First-principles data

Compound & Space group & System & Method & Remark & Result \\
\hline
Ga₅AlP₂Sb₄ & #5 & -1.6% biaxial strain parallel to (001) & DFT (PBEsol) & - & hole effective mass m_h* harmonically averaged over directions 0.115 mₑ; E(ε) − E(0) 4.343 meV per atom; mean in-plane normal stress in the tension-positive convention -1.669 GPa \\
Tl₅Br₄I & #12 & +1.5% biaxial strain parallel to (001) & DFT (PBEsol) & doubtful & hole effective mass m_h* harmonically averaged over directions 0.360 mₑ \\